First-principles data

Crystal; Symmetry; Theory; Remark; Bulk elastic modulus [GPa]
NbRb₃S₂Te₂; Fmm2; HSE06; -; 12
ZnTa2O6; P42/mnm; PBEsol; -; 200
HfAgYS₄; Imma; PBEsol; -; 72
Pd₈Se₇S; P1; PET-MAD-S 1.6 (machine-learned potential); -; 107
Au₂PtMg₃; P4/mmm; PET-MAD-S 1.6 (machine-learned potential); -; 86
GeSi13; R3m; MACE-MPA-0 (machine-learned potential); -; 85
Cu₂NiLa; P1̄; MACE-MPA-0 (machine-learned potential); doubtful: it relaxed to a cell whose proportions differ from the given one's by over 8%; 73
SnCr₆Nb₂; Immm; PET-OMat-S (machine-learned potential); -; 179
B20 PtAl; P213; PET-OMat-S (machine-learned potential); -; 183
Ni₃Co₃V; P6₃/m; SevenNet-l3i5 (machine-learned potential); -; 196
ScCo2Sn; P4/mmm; r²SCAN; -; 135
Cu₉Ni₂Li; P3̄m1; r²SCAN; -; 153
Au₂RbCsO₂; Immm; optB88-vdW; -; 35
AuCs₅AsP; R3m; PBEsol; -; 18
In₂TlRbI₂Cl₂; P2/m; PBEsol0+SOC; -; 17
TiCsTeSe; Cc; HSE06; -; 12
SnSi₂Ge₃; C222₁; r²SCAN; -; 73
Mo₁₀NbTa; C2/m; PBEsol; -; 268
ZnRhCa; Pnma; SevenNet-0 (machine-learned potential); -; 73
Al₂In₃PSb₄; R3m; PET-MAD-S 1.6 (machine-learned potential); -; 49
Ni₂PtSi₄; R3̄m; PET-OMat-S (machine-learned potential); -; 160
TlKMg₂Cs₂Te₄; Cm; PET-OMAD-S (machine-learned potential); -; 13
Al₂NP; Pmc2₁; PBEsol; -; 128
Ba6IrPtAu2; R3; PET-MAD-S 1.6 (machine-learned potential); -; 28
W6PdIr; Pm-3; r²SCAN; -; 314
Rh₃NbTi₂; P4/mmm; PET-MAD-S 1.6 (machine-learned potential); -; 176
In₃Y₄Mg; I4/mmm; PET-MAD-S 1.6 (machine-learned potential); -; 53
Ta6Ag3Au; Amm2; PBEsol; doubtful: it relaxed to a cell whose proportions differ from the given one's by over 8%; 190
Pd2Bi2TeSe; P21; PET-MAD-S 1.6 (machine-learned potential); -; 75
Mg2NbN3; C2/c; PBEsol; -; 153
RhSc₄Mg₃; P4/mmm; PET-OMat-S (machine-learned potential); -; 56
InTlCl₆; C2; BEEF-vdW; -; 14